{"compound": "HfTaSi2CGe3", "space_group": "No. 8", "method": "PBEsol", "average DOS within approximately ±0.2 eV of the Fermi level [states/eV per atom]": 0.398, "Hill-averaged shear modulus GH [GPa]": 28.72, "Hill-averaged Young's modulus [GPa]": 79.09, "Poisson's ratio νH in the Hill approximation": 0.377, "longitudinal wave speed cL in a polycrystal [km/s]": 4.421, "speed of sound (shear waves, polycrystal) [km/s]": 1.964}
{"compound": "Al3NPSb", "space_group": "P3m1", "system": "on the lattice of Ga3NPSb", "method": "LDA", "remark": "doubtful", "average DOS within approximately ±0.2 eV of the Fermi level [states/eV per atom]": 0.220}
{"compound": "NaGeN", "space_group": "No. 186", "method": "WC", "calculated VBM–CBM gap [eV]": 1.58}
{"compound": "TiRhAg2", "space_group": "No. 139", "system": "under 3 GPa pressure", "method": "PET-OMat-S (machine-learned potential)", "mean atomic volume [A^3/atom]": 15.7}
{"compound": "TaAlB", "space_group": "No. 63", "method": "LDA", "average DOS within approximately ±0.2 eV of the Fermi level [states/eV per atom]": 0.342}
{"compound": "Ti2RhN", "space_group": "No. 166", "method": "r2SCAN", "E_form [eV/atom]": -1.30}
{"compound": "BaSr3Mg2P4", "space_group": "Cm", "method": "MACE-MPA-0 (machine-learned potential)", "E_form [eV/atom]": -0.99}
{"compound": "HfSe2BrCl", "space_group": "No. 1", "method": "LDA", "remark": "doubtful", "conduction-band effective mass [m0]": 0.99}